When the gas-phase ion-pair formation e⁻ + HfCpH2 → HfH2⁺ + Cp⁻ + e⁻ is calculated with PBE0-D3(BJ)//ωB97X-D3(BJ) (remark: not checked against measurements), the minimum energy thermochemically required for the reaction at 0 K is 10.05 eV.
When the gas-phase dissociative ionization e⁻ + BMe2(NHtBu) → BMe(NHtBu) + CH3⁺ + 2 e⁻ is calculated with PBE0-D3(BJ)//ωB97X-D3(BJ) (remark: not checked against measurements), the minimum energy thermochemically required for the reaction at 0 K is 14.14 eV.
When the gas-phase dissociative electron attachment e⁻ + InCl2(Me-amd) → InCl2⁻ + Me-amd (Me-amd: N,N'-dimethylacetamidinato) is calculated with ωB97M-V//ωB97X-D3(BJ) (remark: not checked against measurements), the minimum energy thermochemically required for the reaction at 0 K is 0.22 eV.
When the electron-induced dipolar dissociation of gaseous CH2FCl into F⁻ and CH2Cl⁺ is calculated with r2SCAN-D4//ωB97X-D3(BJ) (remark: not checked against measurements), the minimum energy thermochemically required for the reaction at 0 K is 10.17 eV.
We ran ωB97M-V//ωB97X-D3(BJ) on the electron-induced dipolar dissociation of gaseous NiPr2 into H⁻ and (CH3)2CHNC(CH3)2⁺ (parent molecule: diisopropylaminyl radical) (remark: not checked against measurements) and found that its minimum energy thermochemically required for the reaction at 0 K is 8.54 eV.
When the gas-phase dissociative electron attachment e⁻ + MoMeF → MoF⁻ + CH3 is calculated with B2GP-PLYP-D3(BJ)//ωB97X-D3(BJ) (remark: not checked against measurements; a ground state's spin is unsure), the minimum energy thermochemically required for the reaction at 0 K is 1.65 eV.
We ran CCSD(T)//ωB97X-D3(BJ) on the gas-phase dissociative ionization e⁻ + HfH(vinyl)3 → HfH(vinyl)2⁺ + C2H3 + 2 e⁻ (remark: not checked against measurements) and found that its minimum energy thermochemically required for the reaction at 0 K is 9.97 eV.
We ran B2GP-PLYP-D3(BJ)//ωB97X-D3(BJ) on the gas-phase dissociative electron attachment e⁻ + SbCl2(OMe) → SbCl(OMe)⁻ + Cl (remark: not checked against measurements) and found that its minimum energy thermochemically required for the reaction at 0 K is 2.06 eV.
When the gas-phase dissociative ionization e⁻ + Se(OH)(OiPr) → Se(OH) + OiPr⁺ (rearranged) + 2 e⁻ is calculated with ωB97M-V//ωB97X-D3(BJ) (remark: not checked against measurements), the minimum energy thermochemically required for the reaction at 0 K is 8.02 eV.
When the gas-phase dissociative ionization e⁻ + SeMe(SiH3) → SeMe⁺ + SiH3 + 2 e⁻ is calculated with B2GP-PLYP-D3(BJ)//ωB97X-D3(BJ) (remark: not checked against measurements), the minimum energy thermochemically required for the reaction at 0 K is 11.91 eV.
We ran PBE0-D3(BJ)//ωB97X-D3(BJ) on the gas-phase dissociative electron attachment e⁻ + SnCl3(dmae) → SnCl2(dmae)⁻ + Cl (dmae: 2-dimethylaminoethoxo) (remark: not checked against measurements) and found that its minimum energy thermochemically required for the reaction at 0 K is 0.59 eV.
When the gas-phase dissociative ionization e⁻ + MoOCl(OMe) → MoCl(OMe) + O⁺ + 2 e⁻ is calculated with ωB97M-V//ωB97X-D3(BJ) (remark: not checked against measurements), the minimum energy thermochemically required for the reaction at 0 K is 20.40 eV.
When e + VF5 → F + VF4+ + 2e (dissociative ionization, gas phase) is calculated with PBE0-D3(BJ)//ωB97X-D3(BJ) (remark: not checked against measurements), the minimum energy thermochemically required for the reaction at 0 K is 13.08 eV.
We ran r2SCAN-D4//ωB97X-D3(BJ) on the gas-phase dissociative ionization e⁻ + SnClBr → SnBr⁺ + Cl + 2 e⁻ (remark: not checked against measurements) and found that its minimum energy thermochemically required for the reaction at 0 K is 11.09 eV.
When the electron-induced dipolar dissociation of gaseous TaOI into O⁻ and TaI⁺ is calculated with B2GP-PLYP-D3(BJ)//ωB97X-D3(BJ) (remark: not checked against measurements; a ground state's spin is unsure), the minimum energy thermochemically required for the reaction at 0 K is 14.00 eV.
When the gas-phase electron-impact dissociative ionization Co(NH2)2 + e⁻ → NH2⁺ + Co(NH2) + 2e⁻ is calculated with PBE0-D3(BJ)//ωB97X-D3(BJ) (remark: not checked against measurements), the minimum energy thermochemically required for the reaction at 0 K is 14.63 eV.
When the gas-phase dissociative electron attachment e⁻ + CH2=CMeCOOMe → CH3C(CH2)CO2 + CH3⁻ (parent molecule: methyl methacrylate) is calculated with PBE0-D3(BJ)//ωB97X-D3(BJ) (remark: not checked against measurements), the minimum energy thermochemically required for the reaction at 0 K is 3.59 eV.
When the gas-phase dissociative electron attachment e⁻ + SnCl2(OMe2) → SnCl(OMe2) + Cl⁻ is calculated with B2GP-PLYP-D3(BJ)//ωB97X-D3(BJ) (remark: not checked against measurements), the minimum energy thermochemically required for the reaction at 0 K is 0.59 eV.
We ran B2GP-PLYP-D3(BJ)//ωB97X-D3(BJ) on the gas-phase dissociative ionization e⁻ + InMe(OMe) → InMe + OCH3⁺ (rearranged) + 2 e⁻ (remark: not checked against measurements) and found that its minimum energy thermochemically required for the reaction at 0 K is 9.02 eV.
When the gas-phase ion-pair formation e⁻ + SnMeCl → SnCl⁺ + CH3⁻ + e⁻ is calculated with ωB97M-V//ωB97X-D3(BJ) (remark: not checked against measurements), the minimum energy thermochemically required for the reaction at 0 K is 9.48 eV.
When the gas-phase dissociative electron attachment e⁻ + TiCl3(OPh) → TiCl2(OPh)⁻ + Cl is calculated with PBE0-D3(BJ)//ωB97X-D3(BJ) (remark: not checked against measurements), the minimum energy thermochemically required for the reaction at 0 K is 2.24 eV.
We ran r2SCAN-D4//ωB97X-D3(BJ) on the electron-induced dipolar dissociation of gaseous CHF2CF2CH2F into H⁻ and CHF2CF2CHF⁺ (parent molecule: 1,1,2,2,3-pentafluoropropane) (remark: not checked against measurements) and found that its minimum energy thermochemically required for the reaction at 0 K is 12.58 eV.
We ran CCSD(T)//ωB97X-D3(BJ) on the gas-phase ion-pair formation e⁻ + SnFBr3 → SnBr3⁺ + F⁻ + e⁻ (remark: not checked against measurements) and found that its minimum energy thermochemically required for the reaction at 0 K is 9.50 eV.
We ran ωB97M-V//ωB97X-D3(BJ) on the gas-phase dissociative electron attachment e⁻ + MoO2Cl2(NHMe2) → MoOCl2(NHMe2) + O⁻ (remark: not checked against measurements; a ground state's spin is unsure) and found that its minimum energy thermochemically required for the reaction at 0 K is 3.83 eV.
We ran CCSD(T)//ωB97X-D3(BJ) on the gas-phase electron-impact dissociative ionization La(SiH3)3 + e⁻ → SiH3⁺ + La(SiH3)2 + 2e⁻ (remark: not checked against measurements) and found that its minimum energy thermochemically required for the reaction at 0 K is 10.41 eV.
When the gas-phase dissociative ionization e⁻ + tBuOH → (CH3)2COH⁺ + CH3 + 2 e⁻ (parent molecule: tert-butanol) is calculated with CCSD(T)//ωB97X-D3(BJ), the minimum energy thermochemically required for the reaction at 0 K is 9.83 eV.
When the gas-phase dissociative ionization e⁻ + Al(OMe) → Al⁺ + OCH3 + 2 e⁻ is calculated with ωB97M-V//ωB97X-D3(BJ) (remark: not checked against measurements), the minimum energy thermochemically required for the reaction at 0 K is 10.73 eV.
We ran r2SCAN-D4//ωB97X-D3(BJ) on the gas-phase dissociative electron attachment e⁻ + EtCOMe → CH3CH2C(O)CH2⁻ + H (parent molecule: 2-butanone) (remark: not checked against measurements) and found that its minimum energy thermochemically required for the reaction at 0 K is 2.26 eV.
We ran r2SCAN-D4//ωB97X-D3(BJ) on the gas-phase dissociative electron attachment e⁻ + NiH(dmap) → Ni(dmap) + H⁻ (dmap: 1-dimethylamino-2-propoxo) (remark: not checked against measurements) and found that its minimum energy thermochemically required for the reaction at 0 K is 2.33 eV.
When the electron-induced dipolar dissociation of gaseous GaFI into F⁻ and GaI⁺ is calculated with B2GP-PLYP-D3(BJ)//ωB97X-D3(BJ) (remark: not checked against measurements), the minimum energy thermochemically required for the reaction at 0 K is 8.94 eV.
When the gas-phase reaction e + WCl2Br2 → WClBr2 + Cl⁺ + 2e is calculated with PBE0-D3(BJ)//ωB97X-D3(BJ) (remark: not checked against measurements), the minimum energy thermochemically required for the reaction at 0 K is 16.86 eV.
We ran r2SCAN-D4//ωB97X-D3(BJ) on the gas-phase ion-pair formation e⁻ + tBuSH → CH3C(CH2)(CH3)SH⁺ (rearranged) + H⁻ + e⁻ (parent molecule: tert-butanethiol) (remark: not checked against measurements) and found that its minimum energy thermochemically required for the reaction at 0 K is 9.61 eV.